First-principles data

According to r²SCAN, an O atom (bonded to 2 In, 1 Ga and 1 Zn; 2.97 Å from the defect) at an O vacancy holding two H (charge +2; as one H on metal and a hydroxyl; the missing O was bonded to 2 In and 2 Zn; nearest metals In at 2.0 Å, In at 2.2 Å, Zn at 2.2 Å, Zn at 2.3 Å and Ga at 3.4 Å) in low-density amorphous InGaZnO4 (5.24 g/cm³) (remark: not checked against measurements; a learned potential made the glass; without the cell's charged background, about 0.2 eV higher per unit of positive charge; with the core hole its sign may differ) has an initial-state O 1s binding-energy shift (relative to its element's mean in the defect-free film) of 0.12 eV and an initial-state O 1s binding-energy shift (relative to the same atom without the defect) of 0.16 eV.